First-principles data

1. HgI₂ (I4₁/amd, tetragonal), atomically thin sheet, 2 layers: r²SCAN+D3(BJ) conduction-band effective mass 0.35 m0